| crystal | system | method | remark | tension-positive in-plane stress of the strain-matched bulk in the direction of the 7.00 Å cell edge [GPa] | σ_yy of the identically strained bulk (in-plane y ⊥ 7.00 Å lattice vector, tensile > 0) [GPa] | absolute in-plane shear stress of the equally strained bulk along the 7.00 Å lattice vector [GPa] |
|---|---|---|---|---|---|---|
| polar o-phase (Pca21) HfO₂ (111) film with 5 layers of metal ions and vacuum on both sides | polar axis c, at -1.5% biaxial strain, bare | r2SCAN+rVV10 | not checked against measurements | -6.48 | -7.35 | 0.57 |